DFT results

crystal	symmetry	lab value	method	remark	formation energy per atom [eV per atom]
HfTiSSe3	P3m1	-	PBE+D3(BJ)	-	-1.31
GaP	P4/mmm, #123	GaP (F-43m): formation enthalpy = -24 kcal/mol (298 K)	PBE	-	0.33
B2 TaRu	Pm-3m, #221	-	PBE	-	-0.27
Sn₂PbSrO₆	P4/mmm, #123	-	PBE	doubtful: it includes the strain energy of another functional's geometry	-1.74
BiAuO₂	P4mm, #99	-	r2SCAN	doubtful: it includes the strain energy of another functional's geometry	-0.39
ordered GaSb₀.₅As₀.₅	P3m1, #156	-	PBE	-	-0.22
ordered TaGa₀.₅Al₀.₅	Cmmm, #65	-	LDA	-	-0.20
PtCr₂Se₂Te₄	P3m1, #156	-	PBEsol	doubtful: it includes the strain energy of another functional's geometry	-0.28
Mn₃Er₂B₆	Cmmm, #65	-	PBE	-	-0.49
L12 Pt₃Zn	-	-	r2SCAN	doubtful: it includes the strain energy of another functional's geometry	-0.36
Mo₅WN₆	C2/m, #12	-	PET-OMat-S (machine-learned potential)	-	-0.45
Ga4AlP4As	R3m	-	PBEsol	-	-0.41
PbSnSi	P3m1, #156	-	PBEsol	-	0.36
VSe₄	C2/c, #15	-	MACE-MPA-0 (machine-learned potential)	doubtful: it includes the strain energy of another functional's geometry	-0.41
ordered In₀.₇₅Ga₀.₂₅P₀.₇₅Sb₀.₂₅	Pmm2, #25	-	PBEsol	-	-0.16
ordered GaTe₀.₅Se₀.₅	P-3m1, #164	-	MACE-MPA-0+D3(BJ) (machine-learned potential)	-	-0.44